[derived from a search for surface states (r2SCAN)] chalcopyrite CuAlS2 (remark: may differ on a face or cut of like energy): semi-local surface gap normalised to the bulk value, Eg,surf/Eg,bulk = 93 %
[derived from a search for surface states (r2SCAN)] Ca3Ga4O9 (Cmm2, no. 35) (remark: may differ on a face or cut of like energy; a learned potential puts a cut that couldn't be used 0.14 J/m² lower): semi-local surface gap normalised to the bulk value, Eg,surf/Eg,bulk = 73 %
[derived from a search for surface states (r2SCAN)] zinc-blende CdS: semi-local surface gap normalised to the bulk value, Eg,surf/Eg,bulk = 99 %
[derived from a search for surface states (r2SCAN)] Mg2SnGeN4 (Pmn21): semi-local surface gap normalised to the bulk value, Eg,surf/Eg,bulk = 92 %